Within r2SCAN+rVV10, a shorted capacitor of polar (Pca21) ZrO2 (001) between Ti-ended TiN(111) electrodes (8 cation planes thick, rock-salt TiN strained to fit the film, abrupt single-domain model, polarization counted from cubic fluorite, with 1/2 F added for each outermost cation at its top interface, polarized toward the top interface, at the interface that the polarization points toward) (remark: not checked against measurements) is found to have a max. height of film O above the film's terminating cation layer of 1.55 Å. a shorted capacitor of polar (Pca21) ZrO2 (001) between W(110) electrodes (8 cation planes thick, bcc W strained to fit the film, abrupt single-domain model, polarization counted from cubic fluorite, with 1/2 F added for each outermost cation at its top interface, polarized away from the top interface, at the interface that the polarization points away from) was studied in r2SCAN+rVV10 (remark: not checked against measurements), where its max. height of film O above the film's terminating cation layer equals 1.81 Å. a shorted capacitor of polar (Pca21) ZrO2 (001) between Mo(110) electrodes (8 cation planes thick, bcc Mo strained to fit the film, abrupt single-domain model, polarization counted from cubic fluorite, with 1/2 N added for each outermost cation at its top interface, polarized toward the top interface, at the interface that the polarization points toward) was studied in r2SCAN+rVV10 (remark: not checked against measurements; the film reconstructed here), where its max. height of film O above the film's terminating cation layer equals 0.97 Å.